{"compound": "melt-quenched amorphous InGaZnO4 (quench rate 270 K/ps)", "system": "Ga atom (with a share of the trapped electrons; neighbours O at 1.85, 1.92 and 1.96 Å; nearest metal In at 2.76 Å; 1.69 Å from the defect) at an O vacancy (charge 0; the missing O was bonded to 1 In, 1 Ga and 2 Zn; nearest metals Ga at 1.7 Å, In at 1.8 Å, Zn at 2.5 Å, Zn at 2.6 Å and Ga at 3.4 Å)", "method": "r²SCAN", "remark": "a learned potential made the glass", "change in s-orbital occupation in the atomic sphere relative to the same atom in the defect-free structure": 0.10}
{"compound": "amorphous phase of In-Ga-Zn-O with 5:1:3 cation stoichiometry", "system": "In atom (with a share of the trapped electrons; neighbours O at 2.11, 2.16, 2.20 and 2.42 Å; nearest metal In at 2.92 Å; 1.77 Å from the defect) at an O vacancy (charge 0; the missing O was bonded to 3 In and 1 Zn; nearest metals In at 1.7 Å, In at 1.8 Å, In at 2.7 Å, Zn at 2.7 Å and In at 3.6 Å)", "method": "r²SCAN", "remark": "a learned potential made the glass", "change in s-orbital occupation in the atomic sphere relative to the same atom in the defect-free structure": 0.10}